Simulation summary

We ran r2SCAN+U on nickel germanate (space group Pnma) and found that its volumetric mass density is 5.65 g/cm³ and its signed distance to the hull of all other phases (positive above) is 48 meV/atom. When bismuth (space group Im$\bar{3}$m) is calculated with r2SCAN+rVV10, the volumetric mass density is 11.32 g/cm³, the signed distance to the hull of all other phases (positive above) is 189 meV/atom, the E$_{coh}$ per atom is 2.34 eV/atom and the density of states at the Fermi energy is 0.62 per eV per atom. In experiments on Bi (R-3m), the density is 9747 kg/m³ and the cohesive energy is 207 kJ/mol (atomisation energy). When ZrGe (space group Pnma) is calculated with r²SCAN, the λ⟨ω²⟩ (r2SCAN, with any SOC correction) is 61 meV² and the logarithmic average phonon frequency ω$_{log}$ in r2SCAN, including any spin-orbit correction is 18.8 meV. When K2CuCl5 (space group I4mm) is calculated with optB86b-vdW, the net magnetic moment μ is 0.00 μB/atom. When lithium zinc antimonide (space group P6$_3$mc) is calculated with HSE06+D3, the net magnetic moment μ is 0.00 μB/atom. When Ca$_2$LaN$_2$ (space group R$\bar{3}$m) is calculated with GGA-PBEsol, the volumetric mass density is 3.80 g/cm³, the signed distance to the hull of all other phases (positive above) is 22 meV/atom and the density of states at the Fermi energy is 0.19 per eV per atom. We ran r²SCAN on Ti$_4$Fe (space group I4/m) and found that its maximum on-site magnetic moment is 1.13 Bohr magnetons, its magnetization is 0.11 T, its magnitude of the spin polarisation P at the Fermi energy is 0.00 % and its energy advantage of parallel spin alignment over the best alternative arrangement is 8 meV per magnetic atom. When BaNb$_4$O$_{10}$ (space group P1) is calculated with Boltzmann equation in r2SCAN (remark: without scattering by electrons), the max-to-min anisotropy ratio of the phonon thermal conductivity at 300 K from r²SCAN BTE calculations is 2.21, the 300 K lattice thermal conductivity (LTC) in the lowest-κ direction from r2SCAN Boltzmann transport calculations is 3.33 W/(m K) and the r2SCAN BTE lattice thermal conductivity at 300 K, averaged over x, y and z is 5.03 W/(m K).